[r2SCAN+D3(BJ)-ATM] BSeS in P-1, Sb substituting for Se, 1 in 12: net spin moment of the cell = 1 μB, largest spin moment on one atom = 0.178 μB
[PBEsol] langasite-type Sr3Fe3Si2SbO14, Zn_Fe, 1 in 6 (remark: not the ground state): net spin moment of the cell = 24 μB, largest spin moment on one atom = 3.720 μB
[r²SCAN] Cs2MgMnCl6 in I4/mmm, Br_Cl, 1 in 18: net spin moment of the cell = 15 μB, largest spin moment on one atom = 4.591 μB
[LDA] La2Cl5At in Pm, neutral V_At, 32-atom cell: net spin moment of the cell = 1 μB, largest spin moment on one atom = 0.413 μB
[r²SCAN] CaV2O6 in C2/m, Cr_V, 16.7% Cr: net spin moment of the cell = 1 μB, largest spin moment on one atom = 0.823 μB
[r2SCAN+rVV10] CaCoC2O6 in R-3, neutral V_Co, 40-atom cell: net spin moment of the cell = 11 μB, largest spin moment on one atom = 3.000 μB
[PBEsol] Na2Te3Mo3O16 in C2, neutral Na interstitial, 24-atom cell (remark: doubtful: the cell isn't fully relaxed): net spin moment of the cell = 1 μB, largest spin moment on one atom = 0.200 μB
[r²SCAN] K4ThO4 in C2/m, neutral O_i, 27-atom cell: net spin moment of the cell = 2 μB, largest spin moment on one atom = 0.927 μB
[TASK] Mg2GaPN4 in Pmn21, Hg_Ga, 1 in 4: net spin moment of the cell = 0.997 μB, largest spin moment on one atom = 0.307 μB
[PBEsol+U] CoSb2O3Br2, Pb_Sb in a sheet, 12.5% Pb (remark: not the ground state): net spin moment of the cell = 13 μB, largest spin moment on one atom = 2.778 μB
[PBEsol] Ga2AlP3 in Cc, neutral V_Al, 48-atom cell (remark: doubtful: the moment doesn't fit the electron count, so bands are partly filled on this k-mesh): net spin moment of the cell = 0.507 μB, largest spin moment on one atom = 0.106 μB
[r2SCAN+rVV10] TaMnGa2 in P4/mmm, neutral He interstitial, 32-atom cell (remark: doubtful): net spin moment of the cell = 26.02 μB
[PBEsol] La3NTe3 in C2/m, P_Te (next to 5 La and 1 Te), 16.7% P: net spin moment of the cell = 1 μB, largest spin moment on one atom = 0.307 μB
[r²SCAN] MgZnSSe in Cm, Cu_Zn (next to 1 S and 3 Se), 1 in 8: net spin moment of the cell = 1 μB, largest spin moment on one atom = 0.370 μB
[revTPSS] delafossite AgAlO2 in R-3m, V substituting for Ag, 1 in 7 (remark: doubtful: the moment doesn't fit the electron count, so bands are partly filled on this k-mesh): net spin moment of the cell = 3.808 μB, largest spin moment on one atom = 2.612 μB
[PBEsol] Cs2LiBi in Cmcm, neutral V_Bi, 32-atom cell (remark: doubtful: the moment doesn't fit the electron count, so bands are partly filled on this k-mesh): net spin moment of the cell = 0.750 μB, largest spin moment on one atom = 0.023 μB
[PBEsol] wolframite-type NiMoO4 in P2/c, Au_Mo, 1 in 4 (remark: not the ground state): net spin moment of the cell = 6.959 μB, largest spin moment on one atom = 1.421 μB
[PBEsol] ferroelectric LiNbO3, Te_Nb, 7.14% Te: net spin moment of the cell = 1 μB, largest spin moment on one atom = 0.142 μB
[r²SCAN] cubic SrTiO3 in Pm-3m, C substituting for O, 1 in 24: net spin moment of the cell = 2 μB
[LDA] Ga7AlAsSb7 in R3m, neutral Al_Sb (site 7 of 7), 48-atom cell (remark: doubtful: the moment doesn't fit the electron count, so bands are partly filled on this k-mesh): net spin moment of the cell = 0.655 μB, largest spin moment on one atom = 0.098 μB
[r²SCAN] chalcopyrite CuAlS2 in I-42d, Mo_Cu, 1 in 8: net spin moment of the cell = 5 μB, largest spin moment on one atom = 3.043 μB
[r²SCAN] Mn2CoAl in F-43m, Re substituting for Co, 1 in 8 (remark: doubtful): net spin moment of the cell = 62 μB, largest spin moment on one atom = 3.682 μB
[PBEsol] MgZn4O5 in Immm, Ni_Zn (site 2 of 2), 1 in 20: net spin moment of the cell = 2 μB, largest spin moment on one atom = 1.542 μB
[PBEsol] Ba2LaNbO6 in C2/m, Rb substituting for Ba, 1 in 6: net spin moment of the cell = 1 μB, largest spin moment on one atom = 0.132 μB
[r2SCAN+D3(BJ)-ATM] ScGaAlInN4 in Pm, Cd_Sc, 1 in 4: net spin moment of the cell = 1 μB, largest spin moment on one atom = 0.407 μB
[r2SCAN+rVV10] CaTiF6 in C2/m, Y_Ca, 1 in 4: net spin moment of the cell = 1 μB, largest spin moment on one atom = 0.320 μB
[optB88-vdW] LaFBrI in R3m, Te substituting for I, 1 in 7: net spin moment of the cell = 1 μB, largest spin moment on one atom = 0.675 μB
[LDA] beta-SeO2, Fe_Se (site 1 of 2), 6.25% Fe: net spin moment of the cell = 4 μB, largest spin moment on one atom = 2.911 μB
[PBEsol] La2FeSnO6 in R-3, neutral V_Sn, 40-atom cell (remark: not the ground state; doubtful: the moment doesn't fit the electron count, so bands are partly filled on this k-mesh): net spin moment of the cell = 19.66 μB, largest spin moment on one atom = 3.894 μB
[PBEsol] ZnTa2O6 in P42/mnm, Ni substituting for Zn, 1 in 4: net spin moment of the cell = 2 μB, largest spin moment on one atom = 1.563 μB
[r2SCAN+rVV10] hexagonal LiCdBO3, neutral Li_Cd, 36-atom cell: net spin moment of the cell = 0.932 μB, largest spin moment on one atom = 0.083 μB
[BLYP] CsHPtF6 in C2, Ga_Pt, 1 in 4: net spin moment of the cell = 1 μB, largest spin moment on one atom = 0.198 μB